DFT results

GGA-PBEsol run on ScBiFe2O6 (space group R3), spins ferromagnetic finished: net spin moment = 0.6 μ_B/atom
GGA-PBEsol run on MnCoPd2Ni2 (space group P2/m), +0.75% uniaxial strain along [010] finished: net spin moment = 1.2 μ_B/atom
SOGGA11 run on VO2 (space group Pa-3) finished: net spin moment = 0.3 μ_B/atom
LDA (VWN) run on TiMnCo2 (space group P4/mmm) finished: net spin moment = 1.1 μ_B/atom
HSE run on V2Re2S3Te5 (space group P3m1), on the lattice of Mo2Re2S3Te5 (remark: doubtful) finished: net spin moment = 0.3 μ_B/atom
r²SCAN run on Co4Ag3 (space group I4/mmm) finished: net spin moment = 1.0 μ_B/atom
TM run on BaEu2Cu6Al3 (space group C2/m), +2.4% biaxial strain in the (010) plane finished: net spin moment = 1.2 μ_B/atom
GGA-PBEsol run on CrRuIrGa (space group R3m), -1% uniaxial strain along [1-100] finished: net spin moment = 0.0 μ_B/atom
r²SCAN-L run on NaLi2MoO4 (space group P-42_1m) finished: net spin moment = 0.1 μ_B/atom
r²SCAN-L run on Ta2WFe (space group P4/mmm), spins alternating (110) planes finished: net spin moment = 0.0 μ_B/atom
optB88-vdW run on FeTi2S4 (space group Fd-3m), at 6 GPa finished: net spin moment = 0.0 μ_B/atom
r²SCAN+D3(BJ) run on C2CuN2Se2 (space group C2/m), at 1 GPa (remark: doubtful) finished: net spin moment = 0.1 μ_B/atom
mTASK run on Cs2FeBrF6 (space group I4/mmm), spins alternating (001) planes finished: net spin moment = 0.0 μ_B/atom
rev-vdW-DF2 run on CrPTe3 (space group C2/m), -2% biaxial strain in the (001) plane finished: net spin moment = 0.6 μ_B/atom
HSE run on Fe3B (triiron boride) (space group I-42m), -2.4% biaxial strain in the (100) plane finished: net spin moment = 2.0 μ_B/atom
DFT-LDA run on PtCo2Ni2Al5 (space group R3m) (remark: doubtful) finished: net spin moment = 0.0 μ_B/atom
GGA-PBEsol run on UCuSn (space group P6_3/mmc), +3% biaxial strain in the (0001) plane finished: net spin moment = 0.9 μ_B/atom
r²SCAN run on Hf5Mn4Cu (space group P4/mmm) finished: net spin moment = 0.5 μ_B/atom
r²SCAN+D3(BJ) run on NbVI6 (space group P-31m) finished: net spin moment = 0.2 μ_B/atom
r²SCAN run on CoRhNi10 (space group I4/mmm), +2.25% shear strain between [001] and [110] finished: net spin moment = 0.9 μ_B/atom
DFT-LDA run on Fe2CoPt2Ni3 (space group Pmmm), -2.25% uniaxial strain along [100] finished: net spin moment = 1.2 μ_B/atom
LAK run on NiCo3Ag3Cu (space group P-4m2) finished: net spin moment = 0.8 μ_B/atom
HSE run on Am2O2BrCl (space group P4mm), +1% biaxial strain in the (100) plane finished: net spin moment = 2.0 μ_B/atom
DFT-LDA run on MnFe2Ge3 (space group Cmmm) finished: net spin moment = 0.7 μ_B/atom